Calculated properties

At the r²SCAN+D3(BJ) level, the neutral point defect Ta_i in TaMoS2Se2 (P-6m2) (vs. pure elements, 24 atoms/cell) shows an energy of formation of 0.27 eV.
At the r²SCAN level, the neutral point defect Ag_Pd (next to 4 Ag and 8 Pd) in AgNiPd6 (P4/mmm) (vs. pure elements, 32 atoms/cell) (remark: doubtful: it includes the strain energy of another functional's geometry) shows an energy of formation of 0.05 eV.
According to r²SCAN+D3(BJ)-ATM, the neutral point defect Mo_W (next to 6 S) in ordered W0.5Mo0.5SSe (P-6m2) (vs. pure elements, 36 atoms/cell) has an energy of formation of -0.24 eV.
At the GGA-PBEsol level, the neutral point defect B_i in Co7PtSi3Ge (Pm) (vs. pure elements, 24 atoms/cell) shows an energy of formation of 0.92 eV.
According to SG4, a neutral In-on-Sb antisite (next to 1 Al and 3 In) in In6AlAs5Sb2 (P1) (28-atom cell, from the pure elements) (remark: doubtful: it includes the strain energy of another functional's geometry) has an energy of formation of 1.58 eV.
According to r²SCAN, the neutral point defect He_i in Eu2H3Br (P-3m1) (vs. pure elements, 24 atoms/cell) has an energy of formation of 1.04 eV.
According to HSE06, the neutral point defect Sn_i in Sn2In2CuAgS8 (Imm2) (vs. pure elements, 28 atoms/cell) (remark: doubtful: it includes the strain energy of another functional's geometry) has an energy of formation of 1.93 eV.
At the SevenNet-0 (machine-learned potential) level, the neutral point defect Va_Ba in Bi4Ag3YBa2 (P-4m2) (vs. pure elements, 30 atoms/cell) (remark: doubtful: it relaxed to a cell whose proportions differ from the given one's by over 8%) shows an energy of formation of 2.65 eV.
At the r²SCAN level, the neutral point defect Sn_I in SnCs2Cl2I2 (I4/mmm) (vs. pure elements, 35 atoms/cell) shows an energy of formation of 4.08 eV.
According to SevenNet-l3i5 (machine-learned potential), a neutral P-on-Cr antisite in CrPd5P (P4/mmm) (28-atom cell, from the pure elements) has an energy of formation of -0.18 eV.
According to SevenNet-l3i5 (machine-learned potential), the neutral point defect Va_Ir in InIrO4 (I41md) (vs. pure elements, 24 atoms/cell) has an energy of formation of 5.41 eV.
According to GGA-PBEsol, a neutral Ru vacancy in Sr2RuCoO6 (C2/m) (40-atom cell, from the pure elements) (remark: doubtful) has an energy of formation of 3.79 eV.
According to LDA, the neutral point defect Nb_Ta in NbTaHf (P3m1) (vs. pure elements, 27 atoms/cell) (remark: doubtful: it includes the strain energy of another functional's geometry) has an energy of formation of -0.09 eV.
According to GGA-PBEsol, a neutral N interstitial in Y9Al3N2 (P-3m1) (28-atom cell, from the pure elements) has an energy of formation of -4.64 eV.
At the SevenNet-0 (machine-learned potential) level, a neutral Pt vacancy in NbCo4Pt (F-43m) (24-atom cell, from the pure elements) shows an energy of formation of 2.86 eV.
According to BLYP, the neutral point defect Si_i in LaSrSi3 (Cmcm) (vs. pure elements, 30 atoms/cell) (remark: doubtful: it includes the strain energy of another functional's geometry) has an energy of formation of 3.07 eV.
According to LDA, a neutral Cs vacancy (site 3 of 3) in Cs3RbCd2Pb2 (Pm) (32-atom cell, from the pure elements) (remark: doubtful: it includes the strain energy of another functional's geometry) has an energy of formation of 1.66 eV.
At the MACE-MPA-0 (machine-learned potential) level, the neutral point defect Va_Co (next to 6 Co and 6 Ni) in Ni3PtCo2 (C2/m) (vs. pure elements, 36 atoms/cell) shows an energy of formation of 1.42 eV.
At the r²SCAN+D3(BJ) level, a neutral Nb vacancy in BaNb2O6 (C2/m) (27-atom cell, from the pure elements) (remark: doubtful: it includes the strain energy of another functional's geometry) shows an energy of formation of 13.73 eV.
According to SevenNet-l3i5 (machine-learned potential), a neutral F vacancy in Ba2F2BrI (P4mm) (24-atom cell, from the pure elements) has an energy of formation of 4.96 eV.
According to r²SCAN, a neutral Ca-on-Sn antisite in Ba4CaSn3O12 (Im-3m) (40-atom cell, from the pure elements) (remark: doubtful: it includes the strain energy of another functional's geometry) has an energy of formation of 2.85 eV.
At the vdW-DF3-opt1 level, a neutral N interstitial in Ti5Ir3 (P63/mcm) (32-atom cell, from the pure elements) (remark: doubtful: it includes the strain energy of another functional's geometry) shows an energy of formation of -3.86 eV.
According to AM05, the neutral point defect Va_Ru (next to 2 Nb, 5 Ru and 6 Ta) in Ru6NbTa5 (C2/m) (vs. pure elements, 24 atoms/cell) (remark: doubtful: it includes the strain energy of another functional's geometry) has an energy of formation of 2.89 eV.
According to r²SCAN, the neutral point defect H_i in InSeS (P21/c) (vs. pure elements, 24 atoms/cell) has an energy of formation of 0.69 eV.
At the MS1 level, the neutral point defect Hf_Pd in PdIrHfSc (F-43m) (vs. pure elements, 32 atoms/cell) (remark: doubtful: it includes the strain energy of another functional's geometry) shows an energy of formation of 2.88 eV.
At the MACE-MPA-0 (machine-learned potential) level, a neutral Cl-on-N antisite in Li6NCl3 (P-3m1) (40-atom cell, from the pure elements) shows an energy of formation of -1.19 eV.
At the r²SCAN+D3(BJ)-ATM+SOC level, the neutral point defect Va_In (site 2 of 6) in In6P2AsSb3 (Pmm2) (vs. pure elements, 24 atoms/cell) (remark: doubtful: it includes the strain energy of another functional's geometry) shows an energy of formation of 3.14 eV.
According to mBEEF, the neutral point defect Li_i in ordered Sn0.0625Ge0.9375 (Cm) (supercell of 48 atoms, under tin-rich conditions) (remark: doubtful: it includes the strain energy of another functional's geometry) has an energy of formation of 0.16 eV.
According to r²SCAN, a neutral Ta-on-Rh antisite (next to 12 Rh) in TaRh7 (Fm-3m) (32-atom cell, Rh-rich) has an energy of formation of -0.01 eV.
At the PET-OMat-S (machine-learned potential) level, a neutral Si-on-V antisite in V2CSi (P63/mmc) (32-atom cell, from the pure elements) shows an energy of formation of 3.32 eV.
At the PET-OMat-S (machine-learned potential) level, a neutral Al vacancy in YAlO3 (R-3c) (40-atom cell, from the pure elements) shows an energy of formation of 11.77 eV.
According to SevenNet-0 (machine-learned potential), a neutral O vacancy (4-fold site) in BaZnS2O8 (P-3) (36-atom cell, from the pure elements) has an energy of formation of 2.93 eV.